Calculated properties

## Ba2OsH6 (Fm-3m), (111) surface, 4.6 Å film
rVV10 results
remark: doubtful: it includes the strain energy of another functional's geometry
specific surface energy: 0.53 J m-2

## Ag₃CaSr(001) surface (Cmcm), 9.3 Å thick film
r2SCAN results
specific surface energy: 0.75 J m-2

## Ta3In2Se6 (R32), (10-11) surface, 5.0 Å film
PET-OMat-S (machine-learned potential) results
specific surface energy: 0.61 J m-2

## PtIrLa₃(110) surface (C2/m), 8.2 Å thick film
PBEsol results
specific surface energy: 1.04 J m-2

## Al₃Ti₄(0001) surface (P6₃/m), 4.5 Å thick film
SG4 results
remark: doubtful: it includes the strain energy of another functional's geometry
specific surface energy: 1.98 J m-2

## YPd2Si (Pnma), (100) surface, 7.3 Å film
MACE-MPA-0 (machine-learned potential) results
specific surface energy: 1.49 J m-2

## InCo₂Hf₂(100) surface (P4/mbm), 3.5 Å thick film
r2SCAN+rVV10 results
specific surface energy: 2.15 J m-2

## Y₆PSe₃S₂(010) surface (C2/m), 17.7 Å thick film
HISS results
remark: doubtful: it includes the strain energy of another functional's geometry
specific surface energy: 1.02 J m-2

## Pt₃Rh₂(110) surface (I4/mmm), 7.7 Å thick film
HSE06 results
remark: doubtful: it includes the strain energy of another functional's geometry
specific surface energy: 2.22 J m-2

## Sn2BiSbSe5 (Cm), (010) surface, 5.8 Å film
PBEsol results
specific surface energy: 0.15 J m-2

## Pb₂CGe(112̄0) surface (R3m), 4.0 Å thick film
r2SCAN results
specific surface energy: 0.46 J m-2

## CdPb₂Te₃(001) surface (Immm), 19.9 Å thick film
HSE06 results
remark: doubtful: it includes the strain energy of another functional's geometry
specific surface energy: 0.30 J m-2

## V₂Cu₂O₇(010) surface (Fdd2), 15.2 Å thick film
HISS results
remark: not the ground state; doubtful: it includes the strain energy of another functional's geometry
specific surface energy: 0.45 J m-2

## IrHf₂Si₂(100) surface (Immm), 3.8 Å thick film
TM results
remark: doubtful: it includes the strain energy of another functional's geometry
specific surface energy: 2.85 J m-2

## NbCoCuIn (F-43m), (110) surface, 8.7 Å film
MACE-MPA-0 (machine-learned potential) results
remark: doubtful: this method may have relaxed the cell to another structure than the given one
specific surface energy: 1.40 J m-2

## RbH₂OF(010) surface (Pnma), 8.3 Å thick film
r2SCAN results
remark: doubtful: it includes the strain energy of another functional's geometry
specific surface energy: 0.29 J m-2

## Cu₂PSe₄(101) surface (I4̄2m), 4.8 Å thick film
PBEsol results
specific surface energy: 0.27 J m-2

## AlPt₅(100) surface (C2/m), 17.2 Å thick film
PET-OMAD-S (machine-learned potential) results
specific surface energy: 1.73 J m-2

## Fe₂Ca₂Ge₂N(010) surface (C2/m), 5.9 Å thick film
SevenNet-l3i5 (machine-learned potential) results
specific surface energy: 1.07 J m-2

## Ga₄NiRu₂La(101̄0) surface (R3̄m), 4.8 Å thick film
HSE06 results
remark: doubtful: it includes the strain energy of another functional's geometry
specific surface energy: 1.46 J m-2

## Sn₃Pd₂PtY₃(101̄0) surface (P6̄2m), 19.3 Å thick film
r2SCAN+SOC results
remark: doubtful: it includes the strain energy of another functional's geometry
specific surface energy: 1.34 J m-2

## Cu₄Ca₂SiGe(101̄0) surface (P3̄m1), 3.5 Å thick film
optB88-vdW results
remark: doubtful: it includes the strain energy of another functional's geometry
specific surface energy: 1.25 J m-2

## Sn₂Ta(112̄0) surface (P6₂22), 6.2 Å thick film
SevenNet-0 (machine-learned potential) results
specific surface energy: 0.42 J m-2

## CuAl5 (Pmmm), (110) surface, 9.0 Å film
MACE-MPA-0 (machine-learned potential) results
specific surface energy: 0.72 J m-2